β-Si3N4(0001) (NH2: 6.0 nm⁻², NH: 6.0 nm⁻²), band of the Si-H stretch of SiH3 bonded to N (2 modes per cell) at the reacting site after the step N-H* + SiH3(NiPr2) → N-SiH3* + HNiPr2, computational cell 1.5 nm² in area
functional: DFT (PBEsol)
remark: the product may have lower forms
mean bond length ⟨r⟩ of the stretching bonds: 1.503 Å

V_O–2H complex in amorphous InGaZnO4 (quench rate 3 K/ps)
functional: HSE06 hybrid DFT
remark: a learned potential made the glass; not checked against measurements; in r2SCAN it would probably ionise first at some sites
standard deviation over sites of the lowest single-hop migration barrier for H moving between metal atoms, charge state 0: 0.33 eV
site-to-site standard deviation of the lowest single-hop barrier from two metal-bound H atoms to one metal-bound H and a hydroxyl group in charge state 0: 0.44 eV
σ over sites of the lowest single-step Ea (2 M–H → H2, q = 0): 0.15 eV